2-atom Ru cluster on Si(100)-(2×1):H with one H on each dimer atom, lowest form found, including any reaction with the surface; r²SCAN+rVV10 (remark: an atom lies within the surface; the lowest form lies wholly beneath the top layer; it reacts with the surface, and a lower structure may well be missing); minimum Ru–Ru distance within the cluster: 2.82 angstrom
2-atom Ru cluster on hydroxylated monoclinic HfO2(-111), with 2.3 terminal OH and 2.3 bridging OH per nm², lowest flat-lying form; r²SCAN+rVV10; minimum Ru–Ru distance within the cluster: 2.16 angstrom; minimum distance to surface O atoms: 2.01 angstrom; q_B(cluster): 0.19 e; net Hirshfeld spin moment of the cluster: 2.0 Bohr magnetons; cluster adhesion energy referenced to the unrelaxed gas-phase cluster in its supported shape (positive means bound): 3.24 eV